hydroxylated α-cristobalite SiO2(101) (single silanols, 4.9 OH/nm²), band of the O-H stretch of hydrogen-bonded OH bonded to Si (the higher in wavenumber of 2 such; one mode per cell) at the reacting site after the step Sn-O-H* + HfCl4 → Sn-O-HfCl3* + HCl (earlier: SnCl4 binds at O-H and loses Cl as HCl, then H2O replaces the grafted group's Cl with OH, releasing HCl (three times)), lateral cell size 1.6 nm²
functional: DFT (PBEsol)
remark: the product may have lower forms
mean bond length ⟨r⟩ of the stretching bonds: 0.986 Å